{"formula": "ZnInGaO4", "sg": "R3m", "case": "Ir on Ga's site", "xc": "hybrid DFT (HSE06)", "remark": "spin-orbit coupling matters here, and is left out; less sure for a partly filled d or f shell; the host's gap may be too narrow", "(2+/+) CTL above the VBM [eV]": 0.78, "(2+/+) CTL below the CBM [eV]": 2.26, "(+/0) CTL above the VBM [eV]": 1.80, "(+/0) CTL below the CBM [eV]": 1.23}
{"formula": "amorphous oxide of Ga and Zn in the atomic ratio 1:1", "case": "Ga atom (bonded to 4 O at 1.80 to 1.86 Å) (the higher in coupling of 2 such), sample 1, generated by quenching, no defect introduced", "xc": "LAK on r2SCAN geometries", "remark": "such values missed their lab check; a learned potential made the glass; the sign means little, as η is near 1", "C_Q(⁷¹Ga) [MHz]": 13.7}
{"formula": "interstitial Ru in amorphous Ru72B28", "case": "starting positions at the largest voids, after relaxation, mean over sites", "xc": "PBEsol on r2SCAN geometries", "remark": "the same calculation in r2SCAN missed its lab check; a learned potential made the glass; other atoms move most in some hops; a lower path may be missing; single hops understate the barrier to diffusion", "energy barrier of the most facile single hop [eV]": 1.87}
{"formula": "near-interfacial O_i defect in an a-HfO2/a-In3GaZn2O8 stack", "case": "1.0 Å into the amorphous HfO2 from interface 1, bonded to 1 In + 2 O at charge +2, bonded to 1 Hf + 1 In + 1 Zn at charge -2", "xc": "hybrid DFT (HSE06)", "remark": "one site in one model", "net spin polarization N↑ − N↓ in charge state -1 [Bohr magnetons]": 1, "shortest bond distance from the O atom, to a neighbouring Zn, charge state -1 [Å]": 2.063, "IAO-based partial atomic charge on O at total charge -1 [e]": -0.70, "largest Hirshfeld-projected spin on any one atom, an O atom, charge state -1 [Bohr magnetons]": 0.60}
{"formula": "ruthenium aluminide", "sg": "Pm-3m", "case": "sulfur at an interstitial site", "xc": "DFT (PBEsol)", "remark": "not checked against measurements; may not be converged with the cell's size", "defect formation energy relative to the lowest-energy S site at the Ru-rich limit where a native defect becomes spontaneous [eV]": 3.24, "defect formation energy relative to the lowest-energy S site at the Al-rich limit where a native defect becomes spontaneous [eV]": 2.11, "formation energy relative to the most stable S site, at the midpoint of the chemical potential range [eV]": 2.68}
{"formula": "clean AlN(10-10) slab", "case": "C atom (bonded to H and 2 C; one of 3 alike) of intact adsorbed RuCp2, surface concentration Γ = 1.08 nm⁻²", "xc": "r2SCAN ΔSCF on r2SCAN+rVV10 geometries", "remark": "not checked against measurements; partly dissociated, with a bond stretched by over 18%", "core-level C 1s binding-energy shift (relative to C bonded to H, 2 C and Ru in gaseous RuCp2) [eV]": -0.45, "initial-state part of the C 1s shift (relative to C bonded to H, 2 C and Ru in gaseous RuCp2) [eV]": 0.92, "final-state (screening) part of the C 1s shift (relative to C bonded to H, 2 C and Ru in gaseous RuCp2) [eV]": -1.37}
{"formula": "TiN (100), bare", "case": "MoO2Cl2 adsorbed on a full inhibitor layer of diethyl sulfide (bound by Et2S → C2H5S* + C2H5*; 2.2 per nm²), 1.78 nm² periodic slab model", "xc": "transition-state theory on optB88-vdW//r2SCAN+rVV10", "remark": "not checked against measurements; with estimated vibrations", "Arrhenius activation energy Ea,des for desorption of the intact molecule, T = 400 °C [eV]": 2.70, "base-10 logarithm of the rate constant for desorption of the intact molecule in s⁻¹ at 250 °C": -6.9, "base-10 logarithm of the rate constant for desorption of the intact molecule in s⁻¹ at 400 °C": -1.1, "base-10 logarithm of the rate constant for desorption of the intact molecule in s⁻¹ at 550 °C": 2.6}
{"formula": "the reaction IrCl(CO)3(g) + 1/2 chd(g) → Ir(s) + 1/2 C6H6(g) + 3 CO(g) + HCl(g)", "case": "chd: 1,3-cyclohexadiene", "xc": "ωB97M(2) with measured sublimation enthalpies", "remark": "the same calculation in ωB97M-V missed its lab check", "enthalpy of reaction at 298 K [eV]": 1.67}
{"formula": "Lu-doped wurtzite AlN with Lu on 16.7% of cation sites", "case": "(0001) film, 0% epitaxial strain, one Al40Lu8N48 SQS supercell, single-domain state", "xc": "DFT (LDA)", "remark": "not checked against measurements", "elastic stiffness C11 [GPa]": 329, "elastic stiffness C12 [GPa]": 146, "elastic stiffness C13 [GPa]": 128, "elastic stiffness C33 [GPa]": 277, "elastic stiffness C44 [GPa]": 99}
{"formula": "reaction Ru(C6H6)(chd)* → Ru(C6H6)* + chd* on Ru(0001) precovered with 7.5 NH per nm²", "case": "1.59 nm² cell, chd: 1,3-cyclohexadiene", "xc": "rev-vdW-DF2", "remark": "DFT didn't follow the whole path", "length of the breaking Ru-C bond in the transition state [Å]": 2.47, "abs(ν_imag) at the TS, rigid slab [cm-1]": 70, "net Bader charge of the adsorbate at the transition state [e]": 0.38, "ZPE(TS) − ZPE(reactant state) [eV]": -0.09}
{"formula": "vanadium aluminum carbide", "sg": "P6_3/mmc", "case": "Si_{i} migration", "xc": "DFT (r2SCAN)", "remark": "not checked against measurements", "barrier to migration parallel to the (001) plane [eV]": 0.38, "upper bound on the migration barrier for three-dimensional diffusion [eV]": 5.32, "highest saddle-point energy along the Si diffusion path relative to bulk Si [eV]": 3.48}
{"formula": "tungsten disilicide", "sg": "I4/mmm", "case": "C11b phase, tensile loading in the [100] direction with the other stresses relaxed, hydrostatic pressure fixed at 4 GPa, stress and strain measured from the hydrostatically loaded state", "xc": "DFT (r2SCAN)", "interatomic distance for the most elongated Si–Si neighbor pair under 0% tensile strain [Å]": 2.611, "interatomic distance for the most elongated Si–Si neighbor pair under 1% tensile strain [Å]": 2.619, "interatomic distance for the most elongated Si–Si neighbor pair under 2.5% tensile strain [Å]": 2.630, "interatomic distance for the most elongated Si–Si neighbor pair under 5% tensile strain [Å]": 2.649, "interatomic distance for the most elongated Si–Si neighbor pair under 7.5% tensile strain [Å]": 2.669, "interatomic distance for the most elongated Si–Si neighbor pair under 10% tensile strain [Å]": 2.691}
{"formula": "W", "sg": "Im-3m", "case": "free-standing 1.28 nm diameter [110] nanowire, 36 atoms per repeat", "xc": "RPBE on rescaled r2SCAN geometries", "max. site magnetic moment [Bohr magnetons]": 0.07, "lowest site magnetic moment (largest moment taken as positive) [Bohr magnetons]": -0.01, "net magnetic moment per 36-atom cell (sum of atomic moments) [Bohr magnetons]": 0.44}
{"formula": "Mo(CH3)F4* fragmentation step giving MoF4* + CH3* on an Mo(110) slab", "xc": "RPBE//rev-vdW-DF2", "remark": "this method puts whole depositions too far uphill", "reaction energy for separately adsorbed reactants and products [eV]": -0.69}
{"formula": "an extra Al atom in amorphous Ta2O5", "case": "charge +3, Fermi level at mid-gap, mean over cells' lowest sites", "xc": "DD-PBE0 on r2SCAN geometries", "remark": "not checked against measurements; a learned potential made the glass", "E_sol (ref. free Al atom) [eV]": -9.36}
{"formula": "non-crystalline Al2O3 with 7.2 surface OH groups per square nanometer", "case": "reaction O-H* + HfCl4 → O-HfCl3* + HCl, at a gas pressure of 10 Pa, in a 1.11 nm² simulation cell", "xc": "transition-state theory on r2SCAN+rVV10", "remark": "this method missed its lab check on sticking probabilities; includes a surface proton's move; one patch of a glass that a learned potential made; other bonds change too; the saddle may be that of another motion; the slab has a lower form", "log10 of the site-normalized net reaction rate in s⁻¹ at 150 °C, with competing channels neglected": 3.6, "log10 of the site-normalized net reaction rate in s⁻¹ at 250 °C, with competing channels neglected": 4.1, "log10 of the site-normalized net reaction rate in s⁻¹ at 350 °C, with competing channels neglected": 4.1, "log10 of the site-normalized net reaction rate in s⁻¹ at 450 °C, with competing channels neglected": 4.0}
{"formula": "conversion of Al(N(CH3)2)3* and TiI4* to Al(N(CH3)2)3I* and TiI3* on aluminum-terminated γ-TiAl(110)", "xc": "r2SCAN+rVV10//rev-vdW-DF2", "remark": "this method puts whole depositions too far uphill; the energy of spin polarization is rev-vdW-DF2's; an adsorbed state has a lower form, perhaps behind a barrier; the slab's lower magnetic state isn't used", "reaction energy for separately adsorbed reactants and products [eV]": -1.45}
{"formula": "scandium trialuminide", "sg": "Pm-3m", "case": "freestanding 0.47 nm thick membrane with (111) surface orientation, made, d = 2 ML, current parallel to [10-1], T = 300 K", "xc": "RPBE on rescaled r2SCAN geometries", "remark": "not checked against measurements", "ballistic electrical conductance per unit transverse length [G₀/nm]": 5.56, "ballistic conductance per unit area [×10¹⁵ S/m²]": 0.902, "ballistic conductance per area normalized to the bulk value": 1.61, "σ/σ_bulk in the constant relaxation time approximation with τ = τ_bulk": 0.826}
{"formula": "single Li atom on freestanding 1H-phase MoS2 monolayer with both S atoms removed from each of two neighbouring columns", "case": "relaxed adsorption geometry", "xc": "r2SCAN+rVV10", "remark": "this method missed its lab check", "out-of-plane distance from the centre plane of the sheet [Å]": 2.60}
{"formula": "2H-tungsten diselenide", "case": "aluminum dopant on a tungsten site, chemical potentials referenced to the elemental phases", "xc": "rev-vdW-DF2 with HSE06 band edges", "remark": "not checked against measurements", "formation energy for EF in the middle of the band gap [eV]": 2.20, "stable charge state q at midgap EF [e]": -1}
{"formula": "aluminum antimonide", "sg": "F-43m", "case": "screw-oriented perfect dislocation, Burgers vector 1/2⟨110⟩, line along ⟨110⟩, core structure: shuffle set, in the middle of a six-membered ring, dipole array with cores 21 Å apart", "xc": "DFT (r2SCAN)", "remark": "not checked against measurements", "d_min(Al-Sb) at the core [Å]": 2.61, "upper limit of the aluminum–antimony bond lengths at the core [Å]": 2.88}
{"formula": "MgO", "sg": "Fm-3m", "case": "Cr on Mg's site", "xc": "hybrid DFT (HSE06)", "remark": "this method missed its lab check on levels", "E_ZPL (hole capture, initial charge 0) [eV]": 4.46, "Franck-Condon shift dFC for capture of a hole by a center of charge 0 [eV]": 1.62, "mean phonon energy Eph for capture of a hole by the 0 charge state [meV]": 70, "lower bound on the Huang–Rhys factor S for hole capture in charge state 0": 23.2, "ΔEb (classical, nonradiative hole capture, q = 0) [eV]": 1.25, "peak emission energy Eem for hole capture at charge 0 (if radiative) [eV]": 2.84}
{"formula": "α-cristobalite SiO2(101) surface with 4.9 single silanol groups per nm²", "case": "N atom (in a molecule with no bond to the surface; bonded to 3 C; accepting an H bond from O) of intact adsorbed NMe3, surface concentration Γ = 0.61 nm⁻²", "xc": "r2SCAN on r2SCAN+rVV10 geometries", "Bader charge on N in the ground state [e]": -1.15, "q_Bader(N) with the core hole (hole charge included) [e]": -1.15, "Bader electrons gained by the adsorbate upon core-hole creation (overestimates the charge transfer)": 0.11}
{"formula": "wurtzite CoO(0001) with 5.7 bridging OH per nm² (a model of cobalt's native oxide)", "case": "reaction [C6H5N]H* + MoCl5 → [C6H5N]MoCl4* + HCl at a full inhibitor layer of aniline (bound by aniline + OH* → C6H6N* + H2O; 3.6 per nm²), 1.40 nm² cell", "xc": "r2SCAN+rVV10", "remark": "not checked against measurements; from a constrained structure, not a true saddle; its electronic state is in doubt", "energy of the transition state with respect to the separated reactants [eV]": -1.26}